Calculated properties

Sn<sub>2</sub>C [I4<sub>1</sub>/amd] | r²SCAN | calculated band gap: 0.0 eV
KMgAs [P4/nmm] | HSE06 | calculated band gap: 2.0 eV